Simulation summary

r2SCAN+rVV10 run on free-standing 2H-MoTe₂ monolayer with an adsorbed Ru atom finished: most stable charge state for EF at midgap = 0.00 e